| Compound | Symmetry | Theory | Remark | Magnetic moment [μB/atom] |
|---|---|---|---|---|
| Na3Hg | Fm-3m | r²SCAN | - | 0.00 |
| Re3AgNa2O12 | C2/c | r2SCAN+rVV10 | - | 0.00 |
| Ba2SmTaO6 (barium samarium tantalate) | R-3 | r²SCAN | 4f moments left out | 0.00 |
| KVF6 (potassium hexafluorovanadate(V)) | R-3 | r2SCAN+rVV10 | - | 0.00 |